Formula; Symmetry; System; Theory; Remark; Result; measured
amorphous SiO2 with 4.1 OH per nm²; -; "reaction Hacac → acac* + H* (by O-H scission, opening one of the surface's Si-O bonds; Hacac = acetylacetone (enol)), 1.45 nm² cell, gas at 10 Pa"; transition-state theory on rev-vdW-DF2//r2SCAN+rVV10; "this method missed its lab check on sticking probabilities; one patch of a glass that a learned potential made; the product can fall back, so it assumes a further step that takes 1 s; the slab has a lower form; with estimated vibrations"; "log10 of the net rate per site in s⁻¹, ignoring competing reactions (150 °C) -7.2; log10 of the net rate per site in s⁻¹, ignoring competing reactions (250 °C) -8.6; log10 of the net rate per site in s⁻¹, ignoring competing reactions (350 °C) -9.7; log10 of the net rate per site in s⁻¹, ignoring competing reactions (450 °C) -10.4"; -
dissociation of adsorbed SiBr2 into SiBr* and Br* on Si-terminated NbSi2(10-12); -; -; rev-vdW-DF2; this method missed its lab check; "activation barrier from the adsorbed reactant 0.06 eV; energy of the transition state relative to the gas-phase reactant -2.05 eV"; -
decomposition of adsorbed RhCl to Rh and Cl adatoms on Rh(211) precovered with 7.5 × 10¹⁴ O atoms/cm²; -; slab area 1.07 × 10⁻¹⁴ cm² per cell; harmonic transition-state theory on RPBE//rev-vdW-DF2; "the layer rearranges into a higher form than its reference, and a lower one may exist; the barrier may be far too high, as the path may not begin at the reactant's lowest pose; the surface itself rearranges"; "log10 of the forward rate constant in s⁻¹ (200 °C) 5.6; log10 of the forward rate constant in s⁻¹ (300 °C) 6.9; log10 of the forward rate constant in s⁻¹ (400 °C) 7.8"; -
Ge; -; substitutional Fe; HSE06; "an unsure finite-size correction; spin-orbit coupling matters here, and is left out; may be too deep; less sure for a partly filled d or f shell; a charge may not be stable; this method missed its lab check"; "transition level above valence band (-1/-2) 0.66 eV; transition level below conduction band (-1/-2) 0.10 eV"; Ge (Fd-3m): defect level above the valence band 0.34 eV (for Fe, double acceptor, first ionisation level), defect level below the conduction band 0.27 eV (for Fe, second acceptor level of double acceptor)
amorphous In-Ga-Zn oxide (In:Ga:Zn = 1:4:1); -; O atom (bonded to 3 Ga at 1.85 to 1.92 Å), defect-free, quenched sample 2; LAK on r2SCAN geometries; "such values missed their lab check; a learned potential made the glass"; quadrupole coupling C_Q of ¹⁷O 3.74 MHz; -
HfO2 on In-terminated InP(001); -; mean line of the regular O atoms inside the amorphous HfO2 in a stack; PBEsol ΔSCF on HSE06 geometries; one small model of the interface; core-level O 1s binding energy (from the valence band maximum of InP, calibrated to one measured line) 529.64 eV; -
bare monoclinic HfO2(-111); -; one impact of a neutral 50 eV Ar atom, incident along the normal, aimed at a point 0.1 Å from the highest Hf atom, on a line that passes 1.69 Å from O at the top and 0.10 Å from Hf 0.9 Å below the top, slab at 0 K, at the moment of the greatest force on the projectile; PBEsol on r2SCAN geometries; "not checked against measurements; the pseudopotentials make the closest collision's repulsion too high; one trajectory, not a mean"; potential energy (relative to the slab at rest and the projectile far away) 40.24 eV; -
a-In–Ga–Zn–O with cation ratio In:Ga:Zn = 5:1:6; -; "Zn atom (bonded to 4 O; to 5 O without the defect; 3.97 Å from the defect) at an O vacancy holding one H (charge +1; as H on metal; the missing O was bonded to 1 In, 1 Ga and 2 Zn; nearest metals Zn at 1.9 Å, In at 2.0 Å, Ga at 2.9 Å, Zn at 3.5 Å and Zn at 3.6 Å)"; r2SCAN; "not checked against measurements; a learned potential made the glass; includes a lasting rearrangement of the glass; without the cell's charged background, about 0.2 eV higher per unit of positive charge; with the core hole its sign may differ"; "initial-state Zn 1s binding-energy shift (relative to its element's mean in the defect-free film) 0.72 eV; initial-state Zn 1s binding-energy shift (relative to the same atom without the defect) 0.42 eV"; -
product complex of the gas-phase reaction Hf(CH3O)(MeCp)2(CH3) + SiH3OH → Hf(OSiH3)(MeCp)2(CH3) + CH3OH; -; "singlet; second reactant: a molecular model of a lone silanol, in its smallest model; surface modeled: silica"; ωB97X-D3(BJ); -; "H-O distance (bond that the reaction forms) 0.97 Å; H-O Mayer bond order (bond that the reaction forms) 0.90"; -
gas-phase reaction Si(OEt)4 + HF → SiF(OEt)3 + EtOH; -; -; CCSD(T)//PBE0-D3(BJ); "not checked against measurements; the barrier from the reactants' complex may be much higher"; activation enthalpy at 298 K (one step, from separated reactants) 57.1 kJ/mol; -
cubic diamond (C); -; substitutional Na, charge-neutral, N↑ − N↓ = 3; r2SCAN; rough, as a distortion around the defect is nearly unstable; "on-site force constant of Na (softest direction) 17.7 eV/Å²; on-site force constant of Na (intermediate direction) 17.7 eV/Å²; on-site force constant of Na (stiffest direction) 18.7 eV/Å²"; -
CoSi2; Fm-3m; freestanding (100) thin film (t = 0.71 nm), 5 atomic layers thick, Si-terminated top and bottom, top side covered with 7.1 ordered F adatoms per nm²; r2SCAN; -; "relaxed interlayer spacing (layers 1 and 2 from the top) 1.253 Å; relaxed interlayer spacing (layers 2 and 3 from the top) 1.360 Å; relaxed interlayer spacing (layers 3 and 4 from the top) 1.317 Å"; -
gas-phase CoCl2Br fragmenting into CoCl2 and atomic bromine; -; -; CCSD(T)//ωB97X-D3(BJ); "not checked against measurements; some of this molecule's thresholds have a large triples correction"; bond dissociation energy at 0 K 1.27 eV; -
InP; -; missing In atom, charge 0, spin 1/2, about Cs symmetry, nucleus: In with 4 P at 2.56 to 2.57 Å, 4.36 Å from the atom with the most spin, mean of 2 alike; HSE06; "a lower, rearranged state exists; the state is in doubt; the isotropic part lacks core polarization"; "isotropic ¹¹⁵In hyperfine coupling a 203 MHz; axial ¹¹⁵In hyperfine coupling b (A∥ = a + 2b) 7.34 MHz"; -
gaseous NbS; -; name: niobium monosulfide; CCSD(T)//ωB97X-D3(BJ); not checked against measurements; "vertical ionization energy 7.29 eV; adiabatic ionization energy 7.30 eV; vertical electron affinity 1.30 eV"; -
ethylenediamine-assisted hydrolysis of the Si–N bond in the silicon nitride cluster model Si(NH2)2(OH)-NHSiH3 in aqueous solution; -; 3 extra explicit H2O, [etchant] = 1 M, associative pathway; LC-ωPBE-D3(BJ)/SMD//B3LYP-D4; "this method missed its lab check; the change with temperature is unreliable; ωB97M-V's Si-N barriers are far below those from measured etch rates"; log10 of the Eyring rate per bond in s⁻¹ (80 °C, 1 mol/L of etchant) 2.2; -
a-In–Ga–Zn–O with cation ratio In:Ga:Zn = 3:1:2; -; "In atom (bonded to 6 O; 3.67 Å from the defect) at an O vacancy holding one H (charge -1; as H on metal; the missing O was bonded to 2 In, 1 Ga and 1 Zn; nearest metals Ga at 1.9 Å, Zn at 1.9 Å, In at 2.1 Å, In at 2.3 Å and In at 3.7 Å)"; r2SCAN; "not checked against measurements; a learned potential made the glass; metals trap two of the electrons, and in HSE06 such forms are almost never as stable as charge +1; without the cell's charged background, about 0.2 eV higher per unit of positive charge; with the core hole its sign may differ"; "initial-state In 1s binding-energy shift (relative to its element's mean in the defect-free film) 0.34 eV; initial-state In 1s binding-energy shift (relative to the same atom without the defect) 0.17 eV"; -
H-covered 4H-SiC(0001) with bilayer steps; -; reaction H* + H* → H2(g) (recombinative desorption) at two neighbouring atoms of a step's edge (C-H and C-H), 2.62 nm² cell; r2SCAN+rVV10; "not checked against measurements; its electronic state is in doubt"; "reaction energy (to the adsorbed products, before desorption) 4.11 eV; desorption energy of the gaseous product 0.05 eV"; -
hydroxylated wurtzite ZnO(10-10) with 3.0 terminal OH, 3.0 bridging OH and 3.0 H2O per nm², with XeF2 adsorbed; -; coverage 0.75 per nm², reacted: split into Xe (unbound) and 2 × F (on Zn), 2 Xe-F bonds opened; r2SCAN+rVV10; "not checked against measurements; other products may be lower"; reactive adsorption energy from the gas (negative if exothermic) -1.92 eV; -
gas-phase dissociation SiF3(OPh) → SiF3 + OPh; -; -; PBE0-D3(BJ)//ωB97X-D3(BJ); not checked against measurements; bond dissociation energy at 0 K 4.33 eV; -
reaction Al(CH3CH(CH2)CH3)2(Cp)* → Al(CH3CH(CH2)CH3)(Cp)* + CH3CH(CH2)CH3* on Al-terminated Al3Ti(110); -; -; rev-vdW-DF2; "this method missed its lab check; the path may rise further; only an estimate, as no saddle converged"; "activation barrier from the adsorbed reactant 0.76 eV; energy of the transition state relative to the gas-phase reactant -0.11 eV"; -
amorphous indium zinc oxide with an atomic In:Zn ratio of 1:3; -; Zn atom (bonded to 4 O at 1.93 to 1.98 Å), quenched structure 4, no defects; HSE06 on r2SCAN geometries; "such values missed their lab check; a learned potential made the glass"; quadrupole coupling C_Q of ⁶⁷Zn 17.5 MHz; -
clean Si(001)-(2×1); -; reaction SnH4(g) → SnH3* + H* (dissociative adsorption) at neighbouring atoms of two dimers in one row (bare Si and bare Si), slab model with a 2.36 nm² lateral cell; HSE06-D3(BJ)//r2SCAN+rVV10; not checked against measurements; adsorption energy before reaction (negative if bound) -0.82 eV; -
Br on Se's site in free-standing monolayer 1T-HfSe2; -; -; r2SCAN+rVV10; "a shallow level, mostly set by the cell's size; depends on the cell's size; such values missed their lab check"; "transition level above valence band (+1/0) 0.76 eV; transition level below conduction band (+1/0) 0.20 eV; transition level relative to the vacuum level (+1/0) -5.14 eV"; -
gaseous MoS2; -; name: molybdenum disulfide; r2SCAN-D4//ωB97X-D3(BJ); not checked against measurements; "vertical ionization energy 8.18 eV; adiabatic ionization energy 8.11 eV; vertical electron affinity 2.19 eV; adiabatic electron affinity 2.55 eV; anion vertical detachment energy 2.92 eV"; -
anatase TiO2; I41/amd; Au on Ti's site; DD-RSH-CAM; "spin-orbit coupling matters here, and is left out; less sure for a partly filled d or f shell; a charge may not be stable"; "transition level above valence band (-2/-3) 3.28 eV; transition level below conduction band (-2/-3) 1.38 eV"; -
isolated system of one neutral zinc atom and one neutral cesium atom; -; spin treatment: unrestricted, state: lowest found; scalar-relativistic r2SCAN; -; "net number of unpaired spins (1.3 Å apart) 1; net number of unpaired spins (1.4 Å apart) 1; net number of unpaired spins (1.5 Å apart) 1; net number of unpaired spins (1.6 Å apart) 1; net number of unpaired spins (1.8 Å apart) 1; net number of unpaired spins (2 Å apart) 1"; -
intermediate of the gas-phase ligand exchange Al(CH3CH(CH3)O)(CH3)2 + SiH2Cl2 → Al(CH3)2Cl + SiH2ClOCH(CH3)2; -; multiplicity 1, old and new bonds coexisting, off-pathway; ωB97X-D3(BJ); -; "Al-O distance (bond that the reaction breaks) 1.82 Å; Al-O Mayer bond order (bond that the reaction breaks) 0.65; Si-Cl distance (bond that the reaction breaks) 2.21 Å; Si-Cl Mayer bond order (bond that the reaction breaks) 0.79; Al-Cl distance (bond that the reaction forms) 2.34 Å; Al-Cl Mayer bond order (bond that the reaction forms) 0.54"; -
wurtzite Al0.83Sc0.17N doped with 4.17% Gd on the cation sites; -; unstressed, disorder represented by a single Al38Sc8Gd2N48 quasirandom cell; HSE06; the same calculation in r2SCAN+rVV10 missed its lab check; electromechanical coupling kt² 12.1 %; -
freestanding (001)-oriented film of θ-phase Al2O3 (C2/m, 6 cation layers thick); -; indexed using lattice parameters 11.8, 2.9 and 5.6 Å, applied biaxial strain of +2%, nothing adsorbed; HSE06 on r2SCAN+rVV10 geometries; "not checked against measurements; the k-mesh can miss a band edge"; "ionisation energy (mean of both faces) 9.18 eV; electron affinity (mean of both faces) 4.23 eV; calculated band gap (counting any surface states) 5.0 eV"; -
Ru(0001), with a full layer of H in fcc hollows; -; "C atom (in C7H20NSi, which has no bond to the surface; bonded to 2 H, C and N; one of 2 alike) of reacted SiMe3(NEt2) (turned into C7H20NSi (with H from the slab, with no bond to the surface)), coverage 0.99 per nm²"; r2SCAN ΔSCF on r2SCAN+rVV10 geometries; "its lab check passed, but had no case like this; other products may be lower; the hole is probably overscreened in this small cell"; core-level C 1s binding energy (from the Fermi level, calibrated to one measured line) 286.94 eV; -
F atom transfer from adsorbed SiClF3 to the Si-terminated C54-TiSi2(111) surface, leaving SiClF2*; -; -; rev-vdW-DF2; "this method missed its lab check; DFT didn't follow the whole path"; "activation barrier from the adsorbed reactant 0.78 eV; energy of the transition state relative to the gas-phase reactant 0.53 eV"; -